Simulation summary

According to DFT (r2SCAN), ReAlSi (space group I4mm) has a bulk modulus B_0 of 224 GPa.
At the r2SCAN+U level, Sr5Cr4O9 (space group Amm2) shows a calculated band gap of 1.51 eV.